HSE predicts that the monoclinic Pb4S5Sn(010) surface (space group C2/m, No. 12) (4.1 Å slab) has an IP of 5.18 eV.
HISS predicts that the trigonal MgPb2S2Se(10-10) surface (space group P-3m1, No. 164) (14.0 Å slab) has an IP of 5.18 eV.
HSE gives the orthorhombic CsIO3(100) surface (space group Pmn2_1, No. 31) (13.1 Å slab) an IP of 6.85 eV.
GGA-PBEsol predicts that the monoclinic ordered Sr0.2Ca0.8S(010) surface (space group C2/m, No. 12) (8.1 Å slab) has an IP of 4.44 eV.